| compound | system | functional | remark | result |
|---|---|---|---|---|
| surface-bound Si(CH3)3 on aluminum-terminated θ-CuAl2(001) | - | r2SCAN+rVV10//rev-vdW-DF2 | the same calculation in rev-vdW-DF2 missed its lab check | formation energy (against CH4(g), SiH4(g) and H2(g)) 0.40 eV |
| isolated Fe atom on free-standing monolayer 1H-MoS2 containing a tilt grain boundary of misorientation angle 21.8° made of 5- and 7-membered rings with S-S homoelemental bonds | - | r2SCAN+rVV10 | not checked against measurements; leaving the opening costs more | barrier to pass through the sheet from its deepest site 1.02 eV |
| elementary step C2H2* + * → CHC* + H* on Ru(10-11) | - | RPBE//rev-vdW-DF2 | - | activation barrier from the adsorbed reactant 0.61 eV; energy of the transition state relative to the gas-phase reactant -2.01 eV |
| wz-GaN with a cation-site Er concentration of 25% | no applied stress, one SQS realization with cell contents Ga36Er12N48 | HSE06 | not checked against measurements | static permittivity perpendicular to c (at fixed strain) 10.36; static permittivity along c (at fixed strain) 12.71 |
| Co(0001), with a full layer of H in fcc hollows | reaction aniline → C6H6N* + H* (by C-H scission), 0.84 nm² cell | RPBE//r2SCAN+rVV10 | not checked against measurements | reaction energy (from the separated reactants to the adsorbed products) 2.86 eV |
| low-k organosilicate glass (SiCOH) with a 2:3 CH3:Si ratio (Si27C18O45H54 supercell) | reaction Si-O + CH3OH → Si-OCH3 + H-O of one molecule with one Si-O bond, one representative site, d(Si–O) = 1.62 Å, ∠Si–O–Si = 139°, attacked Si bound to 4 O, leaving O to 2 Si | transition-state theory on r2SCAN+rVV10 | not checked against measurements; the glass is a bond-switching model; no tunnelling or back reaction | log10 of the prefactor in s⁻¹ (including the zero-point term, 25 °C) 13.3; log10 of the rate constant in s⁻¹ (once the molecule is beside the bond, 400 °C) -1.3; log10 of the rate per bond in s⁻¹ (in equilibrium with the gas at 1 bar, 400 °C) -5.7; log10 of the prefactor in s⁻¹ (including the zero-point term, 400 °C) 12.3; log10 of the rate constant in s⁻¹ (once the molecule is beside the bond, 900 °C) 4.2; log10 of the rate per bond in s⁻¹ (in equilibrium with the gas at 1 bar, 900 °C) -1.4 |
| a-InGaZnO (In:Ga:Zn = 3:1:2) | hydroxyl's O at an O vacancy holding two H (charge +2) | LAK ΔSCF on r2SCAN geometries | a learned potential made the glass; some sites include a lasting rearrangement of the glass | scatter (1σ) of the core-level O 1s binding-energy shift (over 5 sites) 0.39 eV |
| a-InGaZnO (In:Ga:Zn = 1:4:1) | O atom (bonded to 3 Ga; 3.25 Å from the defect) at an O vacancy holding one H (charge -1; as H on metal; the missing O was bonded to 1 In and 2 Ga; nearest metals Ga at 1.5 Å, In at 1.6 Å, Ga at 2.3 Å, Ga at 3.3 Å and Zn at 3.6 Å) | HSE06 on r2SCAN geometries | such values missed their lab check; a learned potential made the glass; metals trap two of the electrons, and in HSE06 such forms are almost never as stable as charge +1 | quadrupole coupling C_Q of ¹⁷O 4.42 MHz |